Computed values

RPBE gives a single Au adatom at a square-microfacet (A-type) step on the Rh(111) surface (remark: the same calculation in r2SCAN+rVV10 missed its lab check on metal adatoms) an E_ads(step foot) relative to the gas-phase atom (negative = exothermic) of -2.968 eV.

r2SCAN+rVV10 gives a single Nb adatom at a densely packed step edge of Pt(100) (remark: this method missed its lab check on metal adatoms; the adatom is metastable, as it's lower once it enters or rearranges the surface; the program warned about an electronic state) an E_ads(step foot) relative to the gas-phase atom (negative = exothermic) of -8.601 eV.

PBEsol predicts that a single Mo adatom at an A step (with a square microfacet) of Ag(111) (remark: the same calculation in r2SCAN+rVV10 missed its lab check on metal adatoms; the adatom is metastable, as it's lower once it enters or rearranges the surface) has an E_ads(step foot) relative to the gas-phase atom (negative = exothermic) of -3.075 eV.